| Formula | Symmetry | Case | Functional | Remark | Result | lab value |
|---|---|---|---|---|---|---|
| LaCo<sub>2</sub>Ge<sub>2</sub> (lanthanum cobalt germanide) | #139 | (101) surface plane, 3.8 Å thick | revPBE | - | average DOS within approximately ±0.2 eV of the Fermi level 0.511 states/eV per atom | - |
| Co-Rh-Ir compound CoRh<sub>2</sub>Ir | #25 | - | PET-OMat-S (machine-learned potential) | - | average volume per atom 13.6 Å³/atom | - |
| Cd8SSeTe6 | Pmm2, #25 | - | HSE06@PBE | - | theoretical largest energy gap near the Fermi level 1.100 eV; theoretical ε(lowest unoccupied) − ε(highest occupied) 1.100 eV | - |
| In<sub>2</sub>AlP<sub>2</sub>As | #8 | (010) surface plane, 10.3 Å thick | PBE0@PBE | - | conduction band minimum below the vacuum level 3.64 eV | - |
| In2S3 | R-3c | (0001) surface, 6.0 Å film | HSE06@PBE | - | valence band maximum below the vacuum level 6.55 eV | - |
| SnSTe | #156 | 2D slab, 3L | r2SCAN+D3(BJ) | - | energy of cleavage 0.33 J/m2 | - |
| Co-Pd-Ni compound CoPd<sub>2</sub>Ni | #47 | (110) surface plane, 6.4 Å thick | PBEsol | doubtful: the cells may differ in a second way, such as a distortion that only some of them made, so their differences needn't come from the stated change | surface energy σ 1.93 J/m2 | - |
| Si | - | neutral interstitial O (O<sub>i</sub>), 32-atom simulation cell | HSE06 | - | theoretical largest energy gap near the Fermi level 1.169 eV; theoretical ε(lowest unoccupied) − ε(highest occupied) 1.169 eV | undoped Si (cubic, Fd-3m): band gap 1.12 eV (298 K) |
| MgZnIn4O8 | F-43m | - | r2SCAN | - | Debye temperature derived from elastic moduli 456.5 K | - |
| AlB<sub>2</sub>N<sub>3</sub> | #156 | - | PBEsol | - | lattice parameter a 2.746 Å; lattice constant c 6.777 Å; ρ 3.401 g/cm3; average nearest-neighbor distance 1.592 Å; shortest nearest-neighbor distance 1.520 Å | - |
| Li<sub>3</sub>Ga<sub>2</sub>AlO<sub>6</sub> (lithium gallium aluminum oxide) | #12 | - | PBE | - | theoretical energy gap 4.77 eV | - |
| Fe-Co-Pd compound Fe<sub>2</sub>CoPd | #123 | (110) surface plane, 3.8 Å thick | PBEsol | - | average DOS within approximately ±0.2 eV of the Fermi level 0.868 states/eV per atom; spin polarization around the Fermi energy -61.22 %; largest on-site spin moment 2.918 μ_B | - |
| AlB2P3 | Cmc21 | (110) surface, 15.5 Å film | PBE | - | surface energy σ 1.11 J/m2 | - |
| Tl2VCS | P-6m2 | (11-20) surface, 3.5 Å film | LDA | - | valence band maximum below the vacuum level 3.86 eV | - |
| ordered ZnS<sub>0.75</sub>Se<sub>0.25</sub> | #156 | (11-20) surface plane, 9.6 Å thick | HSE06 | - | theoretical energy gap 3.47 eV | - |
| wurtzite CdS | - | (10-10) surface plane, 14.6 Å thick | PET-MAD-S 1.6 (machine-learned potential) | - | surface energy σ 0.41 J/m2 | - |